First-principles data

We ran PBEsol on beta-WB in Cmcm and found that its D(E) averaged from about 0.4 eV below to about 0.4 eV above E$_{F}$ is 0.386 states/eV per atom.